First-principles data

At the G0W0@ωB97X-D3(BJ)//ωB97X-D3(BJ) level, gaseous BCl2(NHtBu) (name: (tert-butylamino)dichloroborane) shows a BE of occupied level 1 (levels counted from the highest, degeneracies grouped) of 10.1 eV, a BE of occupied level 2 (levels counted from the highest, degeneracies grouped) of 11.3 eV, a BE of occupied level 3 (levels counted from the highest, degeneracies grouped) of 11.7 eV, a BE of occupied level 4 (levels counted from the highest, degeneracies grouped) of 11.8 eV, a BE of occupied level 5 (levels counted from the highest, degeneracies grouped) of 12.5 eV and a BE of occupied level 6 (levels counted from the highest, degeneracies grouped) of 13.2 eV.

According to r2SCAN molecular dynamics, the W recoil in WS2 (2H stacking, 6 S nearest neighbours, 0 K, 150-atom cell with r2SCAN+rVV10 lattice parameters, initial velocity roughly 3° from [10-10], at 65° to a bond, line of flight passing 1.4 Å from the W atom 2.8 Å ahead) has a maximum kinetic energy of any atom other than the PKA at a recoil energy of 32.6 eV of 8.0 eV, a maximum kinetic energy of any atom other than the PKA at a recoil energy of 35.7 eV of 8.9 eV, a maximum kinetic energy of any atom other than the PKA at a recoil energy of 42.8 eV of 10.5 eV, a maximum kinetic energy of any atom other than the PKA at a recoil energy of 51.4 eV of 11.5 eV, a maximum kinetic energy of any atom other than the PKA at a recoil energy of 61.6 eV of 12.4 eV and a maximum kinetic energy of any atom other than the PKA at a recoil energy of 74 eV of 14.0 eV.